When S_{O} (site 3 of 3) in NaPb2O6I [P2_1/c] (1 of 24 replaced) is calculated with r2SCAN+rVV10 (remark: doubtful: it includes the strain energy of another functional's geometry), the substitution energy E_sub is 2.5 eV. We ran MACE-MPA-0 (machine-learned potential) on Co substituting for Ru (next to 11 Cu and 1 Ru) in Ru3Cu8 [C2/m] (1 in 9) and found that its substitution energy E_sub is -0.3 eV.